DFT results

Within r2SCAN+rVV10, C6H8N4O2 (P21/c) is found to have a 44 component of the elastic stiffness tensor in Voigt notation of 29.9 GPa, a 55 component of the elastic stiffness tensor in Voigt notation of 23.1 GPa, a 66 component of the elastic stiffness tensor in Voigt notation of 14.5 GPa, a 15 component of the elastic stiffness tensor in Voigt notation of 5.9 GPa, a 25 component of the elastic stiffness tensor in Voigt notation of -2.4 GPa and a 35 component of the elastic stiffness tensor in Voigt notation of 25.6 GPa. Within r2SCAN+U, NbCoLaBaO$_{6}$ (#1) is found to have an average Bader volume of Ba of 20.7 Å³, an average Bader volume of La of 18.5 Å³, an average Bader volume of Co of 9.0 Å³, an average Bader volume of Nb of 8.8 Å³ and an average Bader volume of O of 12.6 Å³. Within r2SCAN+U, NiCo(TeO3)2 (C2) is found to have a dE_g/dP of -4.5 meV/GPa, a calculated hydrostatic deformation potential of the gap (dE_g/dlnV) of 0.18 eV, a normalized volume derivative of the magnetic moment, (V/M)(dM/dV) of 0.07 and an incompressibility K of 39.0 GPa. LiSrN (Pnma) was studied in r2SCAN, where its electron effective mass equals 0.28 m₀. GaCo$_{5}$Nb$_{2}$B$_{2}$ (#127) was studied in r2SCAN, where its ρλ along the worst axis equals 26.2 ×10⁻¹⁶ Ω m² and its transport spin polarisation equals 65 %. Within r2SCAN, PtRhFeNb (#47) is found to have a V$_{zz}$ at the Rh nucleus of -4.02 ×10²¹ V/m² and an electric field gradient asymmetry η at the rhodium nucleus of 0.43. Ni$_{9}$VGe$_{2}$ (#123) was studied in r2SCAN, where its average Bader charge of V equals 1.17 e, its average Bader charge of Ni equals -0.17 e and its average Bader charge of Ge equals 0.18 e. Within r2SCAN, Mn$_{6}$HfGe$_{6}$ (#191) is found to have a formation energy of -0.26 eV per atom. Within HSE06, SrHClF$_{2}$ (#11) is found to have a calculated energy band gap of 7.05 eV. Within r2SCAN, Pt$_{7}$MgGe$_{2}$ (#139) is found to have an average Bader volume of Mg of 5.0 Å³, an average Bader volume of Pt of 19.1 Å³ and an average Bader volume of Ge of 10.7 Å³. Pb$_{3}$O$_{5}$ (#64) was studied in r2SCAN, where its average Bader volume of Pb equals 17.2 Å³ and its average Bader volume of O equals 14.1 Å³. Within r2SCAN, Nb2FePt (P4/mmm) is found to have a modulus of the Fe atomic spin moment with SO coupling of 1.93 μ_B and a net spin magnetisation including spin-orbit coupling of 1.43 μB per formula unit. Ni$_{6}$NbMg (#123) was studied in r2SCAN, where its imaginary part of the interband dielectric function at 3 eV equals 18 and its imaginary part of the interband dielectric function at 5 eV equals 6.5. Within r2SCAN, Ir$_{5}$Mg$_{2}$B$_{2}$P (#127) is found to have a 11 component of the elastic stiffness tensor in Voigt notation of 385 GPa, a 12 component of the elastic stiffness tensor in Voigt notation of 197 GPa, a 13 component of the elastic stiffness tensor in Voigt notation of 155 GPa, a 33 component of the elastic stiffness tensor in Voigt notation of 441 GPa, a 44 component of the elastic stiffness tensor in Voigt notation of 81.3 GPa and a 66 component of the elastic stiffness tensor in Voigt notation of 128 GPa. Within r2SCAN+U shifted to the HSE06 gap, Mn$_{2}$P$_{3}$O$_{11}$ (#2) is found to have a principal refractive index at 589 nm (43° from a) of 1.84, an index of refraction at 45° to the b-axis for a wavelength of 589 nm of 2.25 and a refractive index (589 nm, 21° from c) of 2.58. MgCu$_{2}$O$_{3}$ (#59) was studied in r2SCAN, where its average Bader volume of Cu equals 9.7 Å³, its average Bader volume of Mg equals 4.6 Å³ and its average Bader volume of O equals 11.9 Å³.